Computed values

Crystal  Symmetry  Case  Functional  Remark  Highest zone-center phonon frequency [cm⁻¹]
orthorhombic Ir₃Co₅  Pmm2  -  MACE-MPA-0 (machine-learned potential)  without LO-TO splitting  253
orthorhombic Co₅Ni₇  Cmmm  -  MACE-MPA-0 (machine-learned potential)  without LO-TO splitting  261
hexagonal Sc₂PtPdGa₂  P6̄m2  -  DFT (PBEsol)  without LO-TO splitting  280
Mg2Pb  Fm-3m  -  DFT (r2SCAN)  without LO-TO splitting  216
trigonal NaScW₂O₈  P3̄m1  -  PET-OMAD-S (machine-learned potential)  without LO-TO splitting  989
orthorhombic Mn₂B₂Sn  Cmmm  -  PET-OMat-S (machine-learned potential)  without LO-TO splitting  903
triclinic C₅H₄N₂O₃S₂  P1̄  pressure: 1 GPa  PET-MAD-S 1.6+D3(BJ) (machine-learned potential)  without LO-TO splitting  3539
tetragonal RbMgAuTe₂  I4̄m2  -  AM05  without LO-TO splitting  255
orthorhombic ZrVPd₂Si₄  Pmmm  -  PET-OMAD-S (machine-learned potential)  without LO-TO splitting  344
L12 TiPd₃  -  +1.2% biaxial strain parallel to (111)  DFT (LDA)  without LO-TO splitting  224
rhombohedral BaSrScNbO₆  R3  -  DFT (PBEsol)  without LO-TO splitting  801
orthorhombic Y₂ScGaN₄  Pmmm  -  PET-MAD-S 1.6 (machine-learned potential)  without LO-TO splitting  642